First-principles data

| Compound | Symmetry | Case | Theory | Result |
|---|---|---|---|---|
| Mn₃Al | I4/mmm, tetragonal | - | PBE | electronic DOS in a window of about ±0.2 eV centered on the Fermi energy 0.951 states/eV per atom; average Fermi velocity 2.570 10⁵ m/s; spin polarization P close to the Fermi level -49.21 %; maximum local spin moment 2.537 μB |
| LiGaTe₂ | R3̄m, rhombohedral | - | PW91 | electronic DOS in a window of about ±0.2 eV centered on the Fermi energy 0.390 states/eV per atom; average Fermi velocity 4.387 10⁵ m/s |
| BiSb | F4̄3m, cubic | - | TPSS | electronic DOS in a window of about ±0.2 eV centered on the Fermi energy 0.484 states/eV per atom; energy per atom referenced to the R3m structure 298.9 meV per atom |
| HfZr₃Si₂Ge₂ | Pm, monoclinic | at the lattice parameters of HfTi₃Si₂Ge₂ | PBEsol | electronic DOS in a window of about ±0.2 eV centered on the Fermi energy 0.195 states/eV per atom |